Computed values

| compound | space group | method | volume [Å³/atom] |
|---|---|---|---|
| Pb2BiTaO6 | No. 123 | DFT (LDA) | 14.6 |